Calculated properties

With r²SCAN, we obtain for MgCu5 (C2/m) a nearest-neighbour spacing d(Cu–Cu) of 2.51 angstrom and a dNN(Mg–Cu) of 2.60 angstrom.